formula, symmetry, case, theory, remark, result
Ag4CdS7Si2, Cc, p-type conduction, HSE06 + spin-orbit coupling, -, "Seebeck coefficient (1e+21 cm⁻³ doping, 600 K) 58 uV/K"
LiB6C, Amm2, holes, HSE06 + spin-orbit coupling, -, "Seebeck coefficient (1e+18 cm⁻³ doping, 600 K) 505 uV/K; Seebeck coefficient (1e+19 cm⁻³ doping, 600 K) 311 uV/K; Seebeck coefficient (1e+20 cm⁻³ doping, 600 K) 157 uV/K; Seebeck coefficient (1e+21 cm⁻³ doping, 600 K) 116 uV/K"
Bi4Te3Se3, Cm, holes, r²SCAN + spin-orbit coupling, "The undoped crystal's own electrons and holes change the coefficient by 10 μV/K or more up to 10¹⁸ per cm³ at 300 K, up to 10¹⁹ at 600 K and up to 10²⁰ at 900 K, and the second set's often at heavier doping and lower temperature too. Those values, of which some even have their sign reversed, hang on the gap, and on giving electrons and holes the same relaxation time. r2SCAN usually makes a gap too narrow. HSE06 gives these bands a gap of 0.21 eV", "Seebeck coefficient (1e+18 cm⁻³ doping, 600 K) 12 uV/K; Seebeck coefficient (1e+21 cm⁻³ doping, 600 K) 67 uV/K"
C2N4Si, Pn-3m, electron transport, HSE06 + spin-orbit coupling, -, "Seebeck coefficient (1e+18 cm⁻³ doping, 600 K) -770 uV/K; Seebeck coefficient (1e+19 cm⁻³ doping, 600 K) -572 uV/K; Seebeck coefficient (1e+20 cm⁻³ doping, 600 K) -374 uV/K; Seebeck coefficient (1e+21 cm⁻³ doping, 600 K) -181 uV/K"
LaB3O6, C2/c, electrons, HSE06 + spin-orbit coupling, -, "Seebeck coefficient (1e+18 cm⁻³ doping, 600 K) -759 uV/K; Seebeck coefficient (1e+19 cm⁻³ doping, 600 K) -561 uV/K; Seebeck coefficient (1e+20 cm⁻³ doping, 600 K) -363 uV/K; Seebeck coefficient (1e+21 cm⁻³ doping, 600 K) -170 uV/K"
O7S3Si2Y4, I41/amd, electron transport, r²SCAN + spin-orbit coupling, -, "Seebeck coefficient (1e+21 cm⁻³ doping, 600 K) -43 uV/K"
tetragonal Cl6K2Sn, -, electron transport, HSE06 + spin-orbit coupling, -, "Seebeck coefficient (1e+21 cm⁻³ doping, 600 K) -39 uV/K"
GeSiS3, P21/c, electrons, r²SCAN + spin-orbit coupling, -, "Seebeck coefficient (1e+21 cm⁻³ doping, 600 K) -41 uV/K"
CaCuS3Y, Cmcm, p-type conduction, HSE06 + spin-orbit coupling, -, "Seebeck coefficient (1e+18 cm⁻³ doping, 600 K) 641 uV/K; Seebeck coefficient (1e+19 cm⁻³ doping, 600 K) 444 uV/K; Seebeck coefficient (1e+20 cm⁻³ doping, 600 K) 258 uV/K; Seebeck coefficient (1e+21 cm⁻³ doping, 600 K) 115 uV/K"
Ba5Bi2O10, Cc, electron transport, r²SCAN + spin-orbit coupling, -, "Seebeck coefficient (1e+18 cm⁻³ doping, 600 K) -533 uV/K; Seebeck coefficient (1e+19 cm⁻³ doping, 600 K) -336 uV/K; Seebeck coefficient (1e+20 cm⁻³ doping, 600 K) -154 uV/K; Seebeck coefficient (1e+21 cm⁻³ doping, 600 K) -21 uV/K"
ZnS, P3m1, electrons, HSE06 + spin-orbit coupling, -, "Seebeck coefficient (1e+18 cm⁻³ doping, 600 K) -376 uV/K; Seebeck coefficient (1e+19 cm⁻³ doping, 600 K) -190 uV/K; Seebeck coefficient (1e+20 cm⁻³ doping, 600 K) -58 uV/K"
AlAuMg2Se4, I-42m, p-type conduction, HSE06 + spin-orbit coupling, -, "Seebeck coefficient (1e+18 cm⁻³ doping, 600 K) 793 uV/K; Seebeck coefficient (1e+19 cm⁻³ doping, 600 K) 595 uV/K; Seebeck coefficient (1e+20 cm⁻³ doping, 600 K) 396 uV/K; Seebeck coefficient (1e+21 cm⁻³ doping, 600 K) 198 uV/K"
orthorhombic FeSe2, -, p-type conduction, HSE06 + spin-orbit coupling, -, "Seebeck coefficient (1e+18 cm⁻³ doping, 600 K) 560 uV/K; Seebeck coefficient (1e+19 cm⁻³ doping, 600 K) 363 uV/K; Seebeck coefficient (1e+20 cm⁻³ doping, 600 K) 178 uV/K; Seebeck coefficient (1e+21 cm⁻³ doping, 600 K) 58 uV/K"
Bi2Te2O5(TeO3)2, P21/c, electrons, DFT-HSE06, -, "Seebeck coefficient (1e+18 cm⁻³ doping, 600 K) -672 uV/K; Seebeck coefficient (1e+19 cm⁻³ doping, 600 K) -474 uV/K; Seebeck coefficient (1e+20 cm⁻³ doping, 600 K) -278 uV/K; Seebeck coefficient (1e+21 cm⁻³ doping, 600 K) -97 uV/K"
BBr2KO3Zn2, R32, p-type conduction, HSE06 + spin-orbit coupling, -, "Seebeck coefficient (1e+18 cm⁻³ doping, 600 K) 725 uV/K; Seebeck coefficient (1e+19 cm⁻³ doping, 600 K) 527 uV/K; Seebeck coefficient (1e+20 cm⁻³ doping, 600 K) 332 uV/K; Seebeck coefficient (1e+21 cm⁻³ doping, 600 K) 161 uV/K"
In4PbSr3, Cmcm, p-type conduction, HSE06 + spin-orbit coupling, -, "Seebeck coefficient (1e+18 cm⁻³ doping, 600 K) 2 uV/K; Seebeck coefficient (1e+19 cm⁻³ doping, 600 K) 3 uV/K; Seebeck coefficient (1e+20 cm⁻³ doping, 600 K) 4 uV/K"
sodalite-type Al6Cd4O12S, -, p-type conduction, HSE06 + spin-orbit coupling, "The holes are so heavy that they may hop rather than move in bands, which the calculation assumes", "Seebeck coefficient (1e+18 cm⁻³ doping, 600 K) 883 uV/K; Seebeck coefficient (1e+19 cm⁻³ doping, 600 K) 685 uV/K; Seebeck coefficient (1e+20 cm⁻³ doping, 600 K) 486 uV/K; Seebeck coefficient (1e+21 cm⁻³ doping, 600 K) 287 uV/K"
tetradymite-type Sb2SeTe2, R-3m, p-type conduction, r²SCAN + spin-orbit coupling, "The undoped crystal's own electrons and holes change the coefficient by 10 μV/K or more up to 10¹⁸ per cm³ at 300 K, up to 10¹⁹ at 600 K and up to 10²⁰ at 900 K, and the second set's often at heavier doping and lower temperature too. Those values hang on the gap, and on giving electrons and holes the same relaxation time. r2SCAN usually makes a gap too narrow. HSE06 gives these bands a gap of 0.03 eV", "Seebeck coefficient (1e+18 cm⁻³ doping, 600 K) 68 uV/K"
BaO24P6Zr4, R-3, electron transport, r²SCAN + spin-orbit coupling, "The electrons are so heavy that they may hop rather than move in bands, which the calculation assumes", "Seebeck coefficient (1e+21 cm⁻³ doping, 600 K) -182 uV/K"
AuCuSe3Te, P21/m, electron transport, r²SCAN + spin-orbit coupling, "The undoped crystal's own electrons and holes change the coefficient by 10 μV/K or more up to 10¹⁹ per cm³ at 300 K, up to 10²⁰ at 600 K and up to 10²⁰ at 900 K, and the second set's often at heavier doping and lower temperature too. Those values hang on the gap, and on giving electrons and holes the same relaxation time. r2SCAN usually makes a gap too narrow. HSE06 gives these bands a gap of 0.37 eV", "Seebeck coefficient (1e+21 cm⁻³ doping, 600 K) -53 uV/K"
Lu2Si2O7, C2/m, holes, HSE06 + spin-orbit coupling, -, "Seebeck coefficient (1e+18 cm⁻³ doping, 600 K) 798 uV/K; Seebeck coefficient (1e+19 cm⁻³ doping, 600 K) 600 uV/K; Seebeck coefficient (1e+20 cm⁻³ doping, 600 K) 403 uV/K; Seebeck coefficient (1e+21 cm⁻³ doping, 600 K) 216 uV/K"
BHfRh3, Pm-3m, p-type conduction, HSE06 + spin-orbit coupling, -, "Seebeck coefficient (1e+18 cm⁻³ doping, 600 K) -23 uV/K; Seebeck coefficient (1e+19 cm⁻³ doping, 600 K) 4 uV/K; Seebeck coefficient (1e+20 cm⁻³ doping, 600 K) 193 uV/K; Seebeck coefficient (1e+21 cm⁻³ doping, 600 K) 129 uV/K"
CuCoPtS4, Imma, electrons, HSE06 + spin-orbit coupling, -, "Seebeck coefficient (1e+18 cm⁻³ doping, 600 K) -628 uV/K; Seebeck coefficient (1e+19 cm⁻³ doping, 600 K) -430 uV/K; Seebeck coefficient (1e+20 cm⁻³ doping, 600 K) -242 uV/K; Seebeck coefficient (1e+21 cm⁻³ doping, 600 K) -97 uV/K"
10H-CSi, P3m1, p-type conduction, r²SCAN + spin-orbit coupling, -, "Seebeck coefficient (1e+18 cm⁻³ doping, 600 K) 692 uV/K; Seebeck coefficient (1e+19 cm⁻³ doping, 600 K) 494 uV/K; Seebeck coefficient (1e+20 cm⁻³ doping, 600 K) 298 uV/K; Seebeck coefficient (1e+21 cm⁻³ doping, 600 K) 120 uV/K"